optB88-vdW gives the (100) facet of orthorhombic Zr2IrPtSi2 (Pmn2_1, orthorhombic) (3.9 Å film) a WF of 4.47 eV.

PBEsol+D3(BJ) predicts that the (10-10) facet of hexagonal UPdSn (P6_3/mmc, hexagonal) (8.5 Å film) has a WF of 4.70 eV.

DFT (r2SCAN) predicts that the (11-20) surface of Sr2PdAl (R3m) (17.4 Å film) has a WF of 2.89 eV.

DFT-PBEsol predicts that the (0001) facet of rhombohedral Ag6Al (R-3, rhombohedral) (4.7 Å film) has a WF of 4.55 eV.

hybrid DFT (HSE06) predicts that the (110) surface of Hf4MoPd (P4/mmm) (9.4 Å film) has a WF of 4.28 eV.

r2SCAN+D3(BJ) gives a sheet of tetragonal Nb3Se2 (I4/mmm, tetragonal) (3 layers) (remark: doubtful) a WF of 4.00 eV.

OFR2 predicts that a (001) film of Au2Cu (about 11 Å thick, with Ag for the outermost Au) has a WF of 4.31 eV.

r2SCAN+rVV10 predicts that the (110) facet of cubic ZnInSn (F-43m, cubic) (13.9 Å film) has a WF of 4.27 eV.

EV93 gives the (010) facet of orthorhombic ScRhGe (Pnma, orthorhombic) (6.2 Å film) a WF of 3.64 eV.

DFT-PBEsol predicts that the (11-20) facet of hexagonal Mg4IrRhGe2 (P-6m2, hexagonal) (4.3 Å film) has a WF of 3.87 eV.

hybrid DFT (HSE06) gives the (010) surface of NbW2Mo3 (Cmmm) (4.7 Å film) a WF of 3.69 eV.

DFT-PBEsol gives the (010) facet of monoclinic Sr2Au3Ag (Cm, monoclinic) (7.1 Å film) a WF of 3.54 eV.

DFT (r2SCAN) predicts that the (010) facet of monoclinic ordered CoSn0.5Ge0.5 (P2_1/c, monoclinic) (9.4 Å film) has a WF of 4.42 eV.

hybrid DFT (HSE06) gives a (010) film of CaAgGe2 (about 8 Å thick (on the ordered crystal's own axes), with Au for the outermost Ag) a WF of 4.11 eV.

DFT-PBEsol predicts that the (110) facet of tetragonal Ti2CrRh (P4/mmm, tetragonal) (4.2 Å film) has a WF of 4.13 eV.

hybrid DFT (HSE06) gives the (100) surface of MnPtCu2 (I4/mmm) (5.5 Å film) a WF of 4.36 eV.

DFT (r2SCAN) gives the (11-20) facet of hexagonal La2AgSi3 (P-6m2, hexagonal) (8.4 Å film) a WF of 3.58 eV.

DFT-PBEsol predicts that the (100) facet of monoclinic FePt3Ga (C2/c, monoclinic) (8.7 Å film) has a WF of 5.13 eV.

DFT-PBEsol predicts that a neutral Mn vacancy in a sheet of Mg2MnI6 (36-atom cell) has a WF of 5.86 eV.

DFT-PBEsol gives the (100) facet of orthorhombic Au2SnBi (Pmmn, orthorhombic) (8.8 Å film) a WF of 4.39 eV.

DFT-PBEsol gives a (010) film of PtNi2 (about 11 Å thick, with Pd for the outermost Ni) a WF of 5.42 eV.

hybrid DFT (HSE06) predicts that the (110) surface of Nb2Ni2GeSi (Pmc21) (9.8 Å film) has a WF of 3.52 eV.

DFT (r2SCAN) predicts that the (110) facet of cubic ordered SrMg0.5Zn0.5 (Fm-3m, cubic) (11.2 Å film) has a WF of 2.82 eV.

DFT (r2SCAN) gives the (100) facet of orthorhombic Fe5Ir (Cmmm, orthorhombic) (8.1 Å film) a WF of 4.90 eV.